Formula & Symmetry & Method & one-dimensional r.m.s. amplitude of vibration of lithium atoms at 298 K [Å] & one-dimensional r.m.s. amplitude of vibration of strontium atoms at 298 K [Å] & one-dimensional r.m.s. amplitude of vibration of iron atoms at 298 K [Å] & one-dimensional r.m.s. amplitude of vibration of fluorine atoms at 298 K [Å] \\
\hline
LiSrFeF$_6$ & P2$_1$/c & r2SCAN+U & 0.132 & 0.093 & 0.089 & 0.122 \\